Zr4W (I4/m), on the lattice of Ti4W by r2SCAN+rVV10 => calculated bandgap 0.0 eV
Rb<sub>2</sub>AsOF<sub>5</sub> (I4mm), under biaxial strain of +1% in the (110) plane by HISS => calculated direct band gap 6.517 eV
Hf3TiS8 (C2/m) by PBEsol => wavenumber of the lowest-lying optical phonon at the Brillouin zone centre (negative if imaginary) 51.75 cm-1
Sc<sub>2</sub>Hf<sub>2</sub>O<sub>7</sub> (C2/m) by DSH => calculated direct band gap 7.549 eV